DFT results

When a (010)-oriented surface of GaInPAs (Pm, monoclinic) (d_slab = 10.2 Å) is calculated with DFT (PBE), the computed smallest direct gap is 1.039 eV.
We ran HSE06 hybrid DFT on a (010)-oriented surface of Au2S3 (Fdd2, orthorhombic) (d_slab = 10.6 Å) (remark: doubtful: the step to a band edge, which was taken from another method's bands, may not hold here) and found that its computed smallest direct gap is 1.057 eV.